With rev-vdW-DF2//r2SCAN+rVV10, we obtain for the etch step (*Ge)GeF3 + F(g) → *Ge• + GeF4(g) (F• breaking the last Ge-Ge back bond) on (111) surface of germanium with one H atop every top-layer Ge atom (1.25 nm² supercell) (remark: r2SCAN+rVV10 missed its lab check on barriers; a barrierless path may exist; a lower path may exist; any barrier to the etchant's arrival is left out; its electronic state is in doubt; no saddle was found; semilocal DFT tends to lower or remove radicals' barriers) an activation barrier relative to the initial state of 0.63 eV. Calculations on the reaction O-SbBr2* + H2O → O-SbBr(OH)* + HBr (co-reactant's ligand exchange; following O-H* + SbBr3 → O-SbBr2* + HBr; the grafted Sb is bonded to one O of the surface) on SiO2(101) surface (α-cristobalite) bearing 4.9 OH/nm² as single silanols (1.63 nm² supercell) with r2SCAN+rVV10 (remark: this method missed its lab check on barriers; a barrierless path may exist; a lower path may exist) yield an E_a (relative to the adsorbed state) of 0.93 eV, a transition-state energy relative to the separated reactants of 0.17 eV, a reverse reaction barrier relative to the adsorbed product state of 0.01 eV and a maximum uphill energy along the full pathway through desorption, from any state to any later one of 1.28 eV. Calculations on the etch step (*Si)(*SiH)2Si• + CHF3(g) → (*Si)(*SiH)2SiF + CHF2(g) (the dangling bond taking F from CHF3) on Si(110):H (1 H per top Si) (cell area 1.25 nm²) with HSE06-D3(BJ)//r2SCAN+rVV10 with a ωB97M-V cluster correction (remark: r2SCAN+rVV10 missed its lab check on barriers; semilocal DFT tends to lower or remove radicals' barriers) yield a forward barrier from the adsorbed state of 1.49 eV, a transition-state energy relative to the separated reactants of 1.35 eV, an activation energy of the reverse reaction starting from the adsorbed products of 1.78 eV and a largest forward energy span between any two states of the reaction profile, including desorption of 1.49 eV. With rev-vdW-DF2//r2SCAN+rVV10, we obtain for the reaction N-AlEt2* + N2H4 → N-AlEt(NHNH2)* + C2H6 (co-reactant's ligand exchange; following N-H* + AlEt3 → N-AlEt2* + C2H6; the grafted Al is bonded to one N and two NH2 of the surface) on β-Si3N4(0001) (NH2: 6.0/nm², NH: 6.0/nm²) (cell area 1.50 nm²) (remark: r2SCAN+rVV10 missed its lab check on barriers; a higher saddle may lie on the way) a forward barrier from the adsorbed state of 1.45 eV, a transition-state energy relative to the separated reactants of 0.95 eV and a reverse barrier height measured from the adsorbed product state of 2.09 eV.